DFT results

Q: What does r2SCAN give for a largely disordered IrLu gate electrode on Al₂O₃, with 2 O/nm² at the interface (remark: a learned potential made the glass; this method failed its lab check)?
A: The effective metal work function is 3.488 eV.

Q: What does r2SCAN with HSE06 band edges give for the ScIr/AlN(0001) interface (remark: this method failed its lab check)?
A: The electron Schottky barrier is 2.39 eV and the hole Schottky barrier is 3.22 eV.